First-principles data

Within PET-OMAD-S (machine-learned potential), Ge2 Ru4 Si2 Ti1 Zr2 in Immm is found to have a formation energy of -0.71 eV/atom. Zn2MnPN4 in Amm2 was studied in HSE06, where its formation energy equals -0.39 eV/atom. GdCoAl5 in P4/mmm was studied in PET-OMat-S (machine-learned potential), where its formation energy equals -0.46 eV/atom. the lanthanum silver aluminum germanide La2Ag3Al4Ge in P-4m2 was studied in r2SCAN, where its formation energy equals -0.44 eV/atom. the copper scandium selenide CuScSe2 in P3m1 was studied in r2SCAN, where its formation energy equals -1.29 eV/atom. B2 Ba1 Na2 O6 Sr1 in C2/m (C2/m order with 40% unlike pairs) was studied in r2SCAN, where its formation energy equals -2.78 eV/atom. Within HSE06, the cesium sodium antimonide CsNa2Sb in R3m is found to have a formation energy of -0.46 eV/atom. Within PBEsol, NiAg2Cu4 in R3m is found to have a formation energy of 0.12 eV/atom. WSi2 (tungsten disilicide) in Cmcm was studied in PET-OMat-S (machine-learned potential), where its formation energy equals -0.09 eV/atom. As measured, WSi2 (MoSi2-type, C11b, I4/mmm) has a formation enthalpy of -92 kJ/mol, or -0.318 eV/atom (298 K). Within r2SCAN+SOC, Zr3Rh2Pt in P4/mmm is found to have a formation energy of -0.85 eV/atom. Pd1 Si1 Te1 in Pca21 was studied in SCAN (remark: doubtful: it includes the strain energy of another functional's geometry), where its formation energy equals -0.34 eV/atom. Mg2NiLi intermetallic in Fm-3m was studied in HSE06, where its formation energy equals -0.10 eV/atom. C5H5N3Te in P-1 was studied in r2SCAN+D3(BJ), where its formation energy equals 0.06 eV/atom. Within PBEsol, the lead sulfide Pb3S4 in Pbam is found to have a formation energy of -0.33 eV/atom. Within PBEsol, TiTaFePt intermetallic in F-43m is found to have a formation energy of -0.37 eV/atom. Within rev-vdW-DF2, InNbF8 in Amm2 is found to have a formation energy of -2.88 eV/atom. Within MS0, the molybdenum vanadium selenide Mo3VSe8 in Imm2 (remark: doubtful: it includes the strain energy of another functional's geometry) is found to have a formation energy of -0.63 eV/atom. Within MS1, the hafnium tin platinum sulfide HfSnPt2S8 in C2/m (remark: doubtful: it includes the strain energy of another functional's geometry) is found to have a formation energy of -0.64 eV/atom. TaWIrNi5 in Amm2 was studied in PBEsol, where its formation energy equals -0.29 eV/atom. IrS2 (iridium disulfide) in P42/mnm was studied in HSE06 (remark: doubtful: it includes the strain energy of another functional's geometry), where its formation energy equals -0.23 eV/atom. Measurements on IrS2 (Pnma) find a formation enthalpy of -33 kcal/mol, or -0.477 eV/atom (298 K). Within PBEsol, Ba2AgAuIn intermetallic in Imm2 is found to have a formation energy of -0.48 eV/atom. Within LAK, Ca6Si2NF in Fm-3m (remark: doubtful: it includes the strain energy of another functional's geometry) is found to have a formation energy of -1.18 eV/atom. Within r2SCAN+D3(BJ), Bi1 Sb1 Se3 in C2/m is found to have a formation energy of -0.32 eV/atom. Ge3 Se5 Sn3 Te1 in P4mm was studied in r2SCAN, where its formation energy equals -0.24 eV/atom.